Calculated properties

When a complex of Hf-site Ta and Hf-site Ca in monoclinic hafnium(IV) oxide (charge -2, spin 1/2, about C1 symmetry, nucleus: Hf with 7 O at 2.05 to 2.24 Å, 3.41 Å from the atom with the most spin) is calculated with PBEsol on HSE06 geometries (remark: hardly checked against measurements for such a metal; the isotropic part lacks core polarization), the isotropic component of the ¹⁷⁷Hf hyperfine tensor is 23.2 MHz and the dipolar ¹⁷⁷Hf hyperfine coupling constant T (A∥ = a_iso + 2T) is -0.40 MHz.